Computed values

formula  case  functional  shortest bond length P-In [Å]  longest bond length P-In [Å]  bond length P-Hf (to the adsorbate) [Å]
bare InP(110)  surface P atom (bonded to 3 In, and to Hf of the adsorbate; 0.4 Å below the adsorbate-free surface's top heavy atom) beside intact adsorbed HfCl4, coverage 0.68 per nm²  r2SCAN+rVV10  2.56  2.61  2.53